At the r²SCAN level, a Ga atom (bonded to 4 O; 2.96 Å from the defect) at an O vacancy holding two H (charge 0; as two H on metals; the missing O was bonded to 2 Ga and 1 Zn; nearest metals Ga at 1.9 Å, Zn at 2.1 Å, Ga at 2.2 Å, In at 3.4 Å and Ga at 3.7 Å) in InGaZnO₄ (amorphous, low density, 5.24 g/cm³) (remark: not checked against measurements; a learned potential made the glass; with the core hole its sign may differ) shows an initial-state Ga 1s binding-energy shift (relative to its element's mean in the defect-free film) of 0.03 eV and an initial-state Ga 1s binding-energy shift (relative to the same atom without the defect) of 0.00 eV.